{"compound": "zinc-blende gallium antimonide", "space_group": "F-43m, cubic", "system": "+4.5% biaxial strain in the (001) plane", "method": "MACE-MPA-0 (machine-learned potential)", "energy relative to the unstrained cell [meV/atom]": 22.70, "mean in-plane stress, positive in tension [GPa]": 2.619}
{"compound": "Pb2HfZrO6", "space_group": "P4mm", "system": "-1.6% biaxial strain in the (110) plane", "method": "PBEsol", "energy relative to the unstrained cell [meV/atom]": 7.408, "mean in-plane stress, positive in tension [GPa]": -5.144}